DFT results

| Crystal | System | Method | Remark | Migration energy at +2% biaxial strain in the (001) plane for the most favorable orientation [eV] |
|---|---|---|---|---|
| B1 MgO | Ni_i migration, path: the lowest for long-range travel, charge +2 | DFT-r2SCAN | a rival form or path lies close; the supercell may bias an open shell's anisotropy; it may have changed its form; not checked against measurements | 0.101 |